* low-density amorphous InGaZnO4 (mass density 4.75 g/cm³) containing an H_i defect, simulation cell of 168 atoms, sample ID 8: HSE06 (remark: a learned potential made the glass; the activation energy is too high, to judge by measurements) long-range diffusion barrier relative to the most stable site, q = +1 1.89 eV